formula & system & functional & remark & result \\
\hline
gas-phase silylation reaction WO$_{2}$Cl$_{2}$ + Si$_{2}$H$_{6}$ → WO$_{2}$(SiH$_{3}$)Cl + SiH$_{3}$Cl & - & r2SCAN-D4//ωB97X-D3(BJ) & not checked against measurements; DFT didn't confirm the whole path; part of the path wasn't followed, so the barrier may be higher & ΔH‡(298 K) from separated reactants on the singlet surface 143.0 kJ/mol \\
the gas-phase ligand exchange TiI4 + TiCl4 → TiClI3 + TiCl3I & - & ωB97M-V//ωB97X-D3(BJ) & not checked against measurements & 298 K enthalpy of the transition structure for elementary step 1 of 2 on the singlet PES relative to infinitely separated reactants 17.0 kJ/mol \\
the gas-phase ligand exchange Ir(CH2CHCH2)(CO)3 + Si2H6 → IrH(CO)3 + CH2CHCH2SiH2SiH3 & - & PW6B95-D3(BJ)//ωB97X-D3(BJ) & not checked against measurements; part of the path wasn't followed, so the barrier may be higher; one step's saddle wasn't found in DFT & 298 K enthalpy of the transition structure for elementary step 2 of 2 on the singlet PES relative to infinitely separated reactants 89.3 kJ/mol \\
formation of Mo(NH$_{2}$O)(OH)Cl$_{2}$ from MoO$_{2}$Cl$_{2}$ and NH$_{3}$ via gas-phase addition & - & r2SCAN-D4//ωB97X-D3(BJ) & not checked against measurements; spin-contaminated; part of the path wasn't followed, so the barrier may be higher & 298 K enthalpy of the transition structure for elementary step 2 of 2 on the singlet PES relative to infinitely separated reactants 341.4 kJ/mol \\
gas-phase ligand exchange MoH2Cp2 + AlH3 → MoH3Cp + AlH2Cp & - & r2SCAN-D4//ωB97X-D3(BJ) & not checked against measurements & 298 K enthalpy of the transition structure for elementary step 1 of 2 on the singlet PES relative to infinitely separated reactants 61.7 kJ/mol \\
gas-phase reaction SiCl(CH3)3 + Si(NH2)4 → Si(CH3)3(NH2) + SiCl(NH2)3 & second reactant: a molecular model of an amino group; surface modeled: silicon nitride & PW6B95-D3(BJ)//ωB97X-D3(BJ) & not checked against measurements & 298 K enthalpy of the transition structure for elementary step 2 of 2 on the singlet PES relative to infinitely separated reactants 68.0 kJ/mol \\
gas-phase ligand exchange ScCp3 + Al(CH3)3 → Sc(CH3)Cp2 + Al(CH3)2Cp & - & PW6B95-D3(BJ)//ωB97X-D3(BJ) & not checked against measurements & 298 K enthalpy of the transition structure for elementary step 1 of 2 on the singlet PES relative to infinitely separated reactants -15.3 kJ/mol \\
oxidative addition IrCl(CO)$_{2}$(g) + H$_{2}$(g) → IrH$_{2}$Cl(CO)$_{2}$(g) & - & PW6B95-D3(BJ)//ωB97X-D3(BJ) & the same calculation in ωB97M-V missed its lab check on activation energies & 298 K enthalpy of the transition structure for elementary step 2 of 2 on the singlet PES relative to infinitely separated reactants -17.6 kJ/mol \\
TiF$_{4}$ + AlH$_{3}$ → TiHF$_{3}$ + AlH$_{2}$F (gas-phase ligand exchange) & - & PW6B95-D3(BJ)//ωB97X-D3(BJ) & not checked against measurements & 298 K enthalpy of the transition structure for elementary step 2 of 2 on the singlet PES relative to infinitely separated reactants -68.9 kJ/mol \\
gas-phase CH$_{4}$ oxidative addition at the rhodium center of [Rh(acac)(CO)] affording [RhH(acac)(CH$_{3}$)(CO)] & acac: acetylacetonate & r2SCAN-D4//ωB97X-D3(BJ) & the same calculation in ωB97M-V missed its lab check on activation energies & 298 K enthalpy of the transition structure for elementary step 2 of 2 on the singlet PES relative to infinitely separated reactants -43.8 kJ/mol \\
gas-phase ligand exchange Ru(C2H5)Cp(CO)2 + SiH3N(CH3)2 → Ru(N(CH3)2)Cp(CO)2 + SiH3CH2CH3 & - & PW6B95-D3(BJ)//ωB97X-D3(BJ) & not checked against measurements; part of the path wasn't followed, so the barrier may be higher & ΔH‡(298 K) from separated reactants on the singlet surface 239.5 kJ/mol \\
gas-phase oxidative addition Ru(C2H5)Cp(CO) + CH4 → RuH(C2H5)(CH3)Cp(CO) & - & ωB97M-V//ωB97X-D3(BJ) & this method missed its lab check on activation energies; a lower saddle may exist & 298 K enthalpy of the transition structure for elementary step 1 of 2 on the singlet PES relative to infinitely separated reactants 58.2 kJ/mol \\
the gas-phase ligand exchange Nb(CH3O)5 + SiH2Cl2 → Nb(CH3O)4Cl + SiH2ClOCH3 & - & PW6B95-D3(BJ)//ωB97X-D3(BJ) & not checked against measurements; a lower saddle may exist & 298 K enthalpy of the transition structure for elementary step 2 of 2 on the singlet PES relative to infinitely separated reactants -42.7 kJ/mol \\
gas-phase ligand exchange TiCpCl3 + AlH3 → TiHCpCl2 + AlH2Cl & - & PW6B95-D3(BJ)//ωB97X-D3(BJ) & not checked against measurements & 298 K enthalpy of the transition structure for elementary step 2 of 2 on the singlet PES relative to infinitely separated reactants -79.4 kJ/mol \\
the gas-phase ligand exchange Rh(CH2CHCH2)3 + Al(CH3)2Cl → Rh(CH2CHCH2)2Cl + Al(CH2CHCH2)(CH3)2 & - & r2SCAN-D4//ωB97X-D3(BJ) & not checked against measurements & 298 K enthalpy of the transition structure for elementary step 1 of 2 on the singlet PES relative to infinitely separated reactants 10.3 kJ/mol \\
the gas-phase ligand exchange SiBr4 + AlH3 → SiHBr3 + AlH2Br & - & CCSD(T)//ωB97X-D3(BJ) & not checked against measurements; its basis overbinds saddles with such heavy atoms, so the barrier is probably too low & 298 K enthalpy of the transition structure for elementary step 2 of 2 on the singlet PES relative to infinitely separated reactants 5.3 kJ/mol \\
IrF$_{6}$ + BCl$_{3}$ → IrClF$_{5}$ + BCl$_{2}$F (gas-phase ligand exchange) & - & PBE0-D3(BJ)//ωB97X-D3(BJ) & not checked against measurements; strong spin-orbit coupling is left out & transition-state enthalpy at 298 K (relative to the separated reactants, quartet path, step 2 of 2) 83.4 kJ/mol \\
vapor-phase conversion of RhCl3 and CH3 into RhCl2 and CH3Cl by an abstraction mechanism & - & r2SCAN-D4//ωB97X-D3(BJ) & the same calculation in ωB97M-V missed its lab check on activation energies; a ground state's spin is unsure & transition-state enthalpy at 298 K (relative to the separated reactants, doublet path, step 1 of 2) -74.5 kJ/mol \\
gas-phase conversion of IrCl3 to Ir(SiH3)Cl2 via silylation by SiH4 with release of HCl & - & ωB97M-V//ωB97X-D3(BJ) & not checked against measurements; strong spin-orbit coupling is left out & ΔH$_{TS}$ (T = 298 K, triplet, step 2/2, rel. to separated reactants) -45.2 kJ/mol \\
gas-phase reaction C6H5NH2 + SiCl(OSiH3)3 → HCl + Si(OSiH3)3(NHC6H5) & second reactant: a molecular model of a chloride; surface modeled: silica & PW6B95-D3(BJ)//ωB97X-D3(BJ) & not checked against measurements & 298 K enthalpy of the transition structure for elementary step 1 of 2 on the singlet PES relative to infinitely separated reactants 35.2 kJ/mol \\
gas-phase protolysis MoH2Cp2 + N2H4 → MoH(NH2NH)Cp2 + H2 & - & r2SCAN-D4//ωB97X-D3(BJ) & the same calculation in ωB97M-V missed its lab check on activation energies; one step's saddle wasn't found in DFT & 298 K enthalpy of the transition structure for elementary step 1 of 2 on the singlet PES relative to infinitely separated reactants 242.4 kJ/mol \\
the gas-phase oxidative addition Co(CH2CHCH2)(CO)2 + H2 → CoH2(CH2CHCH2)(CO)2 & - & CCSD(T)//ωB97X-D3(BJ) & the same calculation in ωB97M-V missed its lab check on activation energies; a large T1 diagnostic; its basis overbinds saddles with such heavy atoms, so the barrier is probably too low & 298 K enthalpy of the transition structure for elementary step 2 of 2 on the singlet PES relative to infinitely separated reactants 11.6 kJ/mol \\
gas-phase reaction RuCp2 + SiF(OSiH3)3 → RuCpF + Si(OSiH3)3(cyclo[CHCHCHCHCH]) & second reactant: a molecular model of a fluoride; surface modeled: silica & r2SCAN-D4//ωB97X-D3(BJ) & not checked against measurements & 298 K enthalpy of the transition structure for elementary step 1 of 2 on the singlet PES relative to infinitely separated reactants 210.6 kJ/mol \\
gas-phase ligand exchange Nb((CH3)3CN)(N(CH3)2)3 + AlH3 → NbH((CH3)3CN)(N(CH3)2)2 + AlH2(N(CH3)2) & - & PW6B95-D3(BJ)//ωB97X-D3(BJ) & not checked against measurements & 298 K enthalpy of the transition structure for elementary step 2 of 2 on the singlet PES relative to infinitely separated reactants -123.3 kJ/mol \\
gas-phase insertion reaction of SiF$_{2}$ with HfCl$_{4}$ giving Hf(SiClF$_{2}$)Cl$_{3}$ & - & CCSD(T)//ωB97X-D3(BJ) & the same calculation in ωB97M-V missed its lab check on activation energies; DFT didn't confirm the whole path; its basis overbinds saddles with such heavy atoms, so the barrier is probably too low & 298 K enthalpy of the transition structure for elementary step 1 of 2 on the singlet PES relative to infinitely separated reactants -27.2 kJ/mol \\
the gas-phase ligand exchange Pt(CH3)3Cp + AlH3 → PtH(CH3)2Cp + AlH2(CH3) & - & PW6B95-D3(BJ)//ωB97X-D3(BJ) & not checked against measurements & 298 K enthalpy of the transition structure for elementary step 1 of 2 on the singlet PES relative to infinitely separated reactants 24.1 kJ/mol \\
the gas-phase ligand exchange WOCl4 + Al(CH3)3 → WO(CH3)Cl3 + Al(CH3)2Cl & - & PBE0-D3(BJ)//ωB97X-D3(BJ) & not checked against measurements & 298 K enthalpy of the transition structure for elementary step 2 of 2 on the singlet PES relative to infinitely separated reactants -32.8 kJ/mol \\
gas-phase ligand exchange Pt(MeCp)(CH3)3 + AlH(CH3)2 → PtH(MeCp)(CH3)2 + Al(CH3)3 & - & ωB97M-V//ωB97X-D3(BJ) & not checked against measurements & 298 K enthalpy of the transition structure for elementary step 1 of 2 on the singlet PES relative to infinitely separated reactants 32.2 kJ/mol \\
the gas-phase oxidative addition RuCl4 + H2 → RuH2Cl4 & - & PBE0-D3(BJ)//ωB97X-D3(BJ) & the same calculation in ωB97M-V missed its lab check on activation energies; a ground state's spin is unsure; spin-contaminated; part of the path wasn't followed, so the barrier may be higher; a far lower saddle may exist & ΔH‡(298 K) from separated reactants on the singlet surface 89.8 kJ/mol \\
gas-phase ligand exchange Mo(CH2CHCH2)Cp(CO)2 + Zn(C2H5)2 → Mo(C2H5)Cp(CO)2 + Zn(CH2CHCH2)(C2H5) & - & r2SCAN-D4//ωB97X-D3(BJ) & not checked against measurements & 298 K enthalpy of the transition structure for elementary step 2 of 2 on the singlet PES relative to infinitely separated reactants 107.4 kJ/mol \\
MoO$_{2}$F$_{2}$ + AlH$_{3}$ → MoH(O)$_{2}$F + AlH$_{2}$F (gas-phase ligand exchange) & - & PW6B95-D3(BJ)//ωB97X-D3(BJ) & not checked against measurements & 298 K enthalpy of the transition structure for elementary step 2 of 2 on the singlet PES relative to infinitely separated reactants -102.2 kJ/mol \\
the gas-phase silylation Ir(acac)(cod) + Si2H6 → Ir(SiH3)(cod) + SiH3OC(CH3)(CHC(CH3)(O)) & acac: acetylacetonate, cod: 1,5-cyclooctadiene & r2SCAN-D4//ωB97X-D3(BJ) & not checked against measurements; a far lower saddle may exist & 298 K enthalpy of the transition structure for elementary step 2 of 2 on the singlet PES relative to infinitely separated reactants 35.9 kJ/mol \\